{"formula": "monoclinic P21/c Hf0.5Zr0.5O2 with 6.25% cation-site Ga doping and 1.56% of O sites vacant for charge compensation", "case": "on a (111) polar-phase template at -1% epitaxial strain, in its own energetically favored orientation, one Hf15Zr15Ga2O63 quasirandom configuration", "xc": "r2SCAN+rVV10", "remark": "not checked against measurements; the monoclinic phase is strongly distorted", "shortest pseudocubic lattice parameter [Å]": 5.054, "intermediate pseudo-cubic cell parameter [Å]": 5.132, "largest pseudocubic lattice parameter [Å]": 5.338}
{"formula": "monoclinic P21/c Hf0.5Zr0.5O2 with 6.25% cation-site Ca doping and 3.12% of O sites vacant for charge compensation", "case": "on a (001) polar-phase template at 0% epitaxial strain, in its own energetically favored orientation, one Hf15Zr15Ca2O62 quasirandom configuration", "xc": "r2SCAN+rVV10", "remark": "not checked against measurements", "shortest pseudocubic lattice parameter [Å]": 5.045, "intermediate pseudo-cubic cell parameter [Å]": 5.257, "largest pseudocubic lattice parameter [Å]": 5.289}
{"formula": "tetragonal (P42/nmc) ZrO2 with Sc on 3.12% of the cation sites and Cl on 1.56% of the anion sites", "case": "stress-free, one quasi-random Zr31ScO63Cl cell", "xc": "HSE06 hybrid DFT", "remark": "not checked against measurements; the tetragonal cell is distorted, and is tetragonal only on average", "shortest pseudocubic lattice parameter [Å]": 5.114, "intermediate pseudo-cubic cell parameter [Å]": 5.128, "largest pseudocubic lattice parameter [Å]": 5.277}
{"formula": "antipolar orthorhombic (Pbca) HfO2 with Ce on 12.5% of the cation sites, with the dopants clustered on neighbouring sites", "case": "fully relaxed Hf28Ce4O64 supercell", "xc": "r2SCAN+rVV10", "shortest pseudocubic lattice parameter [Å]": 5.051, "intermediate pseudo-cubic cell parameter [Å]": 5.103, "largest pseudocubic lattice parameter [Å]": 5.257}
{"formula": "Er-doped tetragonal (P42/nmc) Hf0.5Zr0.5O2 with Er on 6.25% of cation sites and compensating vacancies on 1.56% of O sites", "case": "on a (111) polar-phase template at -2% epitaxial strain, in its own energetically favored orientation, one Hf15Zr15Er2O63 quasirandom configuration", "xc": "DFT (PBEsol)", "remark": "not checked against measurements; the tetragonal cell is distorted, and is tetragonal only on average", "shortest pseudocubic lattice parameter [Å]": 5.074, "intermediate pseudo-cubic cell parameter [Å]": 5.076, "largest pseudocubic lattice parameter [Å]": 5.185}
{"formula": "tetragonal (P42/nmc) ZrO2 with Y on 9.38% of the cation sites and V on 9.38% of the cation sites", "case": "stress-free, one quasi-random Zr26Y3V3O64 cell", "xc": "HSE06 hybrid DFT", "remark": "not checked against measurements", "shortest pseudocubic lattice parameter [Å]": 5.094, "intermediate pseudo-cubic cell parameter [Å]": 5.121, "largest pseudocubic lattice parameter [Å]": 5.207}
{"formula": "O-deficient antipolar orthorhombic (Pbca) HfO2 with 1.56% of the O sites vacant, uncompensated", "case": "lattice-matched to the (001) plane of the polar phase at -2% biaxial strain, in its own lowest-energy orientation, Hf32O63 supercell", "xc": "r2SCAN+rVV10", "remark": "not checked against measurements", "shortest pseudocubic lattice parameter [Å]": 4.916, "intermediate pseudo-cubic cell parameter [Å]": 5.125, "largest pseudocubic lattice parameter [Å]": 5.222}
{"formula": "polar o-ZrO2 with 6.25% of the cations replaced by Ce", "case": "on a (111) polar-phase template at 0% epitaxial strain, in its own energetically favored orientation, one Zr30Ce2O64 quasirandom configuration", "xc": "DFT-LDA", "remark": "not checked against measurements", "shortest pseudocubic lattice parameter [Å]": 5.048, "intermediate pseudo-cubic cell parameter [Å]": 5.063, "largest pseudocubic lattice parameter [Å]": 5.225}
{"formula": "Ni-doped antipolar orthorhombic Pbca HfO2 with 6.25% Ni on the cation sites and 3.12% charge-compensating O vacancies on the O sites", "case": "zero pressure, one Hf30Ni2O62 SQS", "xc": "r2SCAN+rVV10", "remark": "not checked against measurements", "shortest pseudocubic lattice parameter [Å]": 4.982, "intermediate pseudo-cubic cell parameter [Å]": 5.064, "largest pseudocubic lattice parameter [Å]": 5.200}
{"formula": "monoclinic (P21/c) ZrO2 with La on 6.25% of the cation sites and Ta on 6.25% of the cation sites", "case": "clamped to the polar phase's (001) plane at 0% biaxial strain, in its own lowest orientation, one quasi-random Zr28La2Ta2O64 cell", "xc": "DFT (PBEsol)", "remark": "not checked against measurements", "shortest pseudocubic lattice parameter [Å]": 5.086, "intermediate pseudo-cubic cell parameter [Å]": 5.276, "largest pseudocubic lattice parameter [Å]": 5.304}
{"formula": "Si-substituted Pbca HfO2 (antipolar orthorhombic), Si/(all cations) = 6.25%", "case": "on a (001) polar-phase template at +2% epitaxial strain, in its own energetically favored orientation, one Hf30Si2O64 quasirandom configuration", "xc": "DFT (PBEsol)", "remark": "not checked against measurements", "shortest pseudocubic lattice parameter [Å]": 4.903, "intermediate pseudo-cubic cell parameter [Å]": 5.087, "largest pseudocubic lattice parameter [Å]": 5.370}
{"formula": "Ga-doped tetragonal (P42/nmc) ZrO2 with Ga on 6.25% of cation sites and compensating vacancies on 1.56% of O sites", "case": "on a (111) polar-phase template at -1% epitaxial strain, in its own energetically favored orientation, one Zr30Ga2O63 quasirandom configuration", "xc": "r2SCAN meta-GGA", "remark": "not checked against measurements", "shortest pseudocubic lattice parameter [Å]": 5.075, "intermediate pseudo-cubic cell parameter [Å]": 5.082, "largest pseudocubic lattice parameter [Å]": 5.234}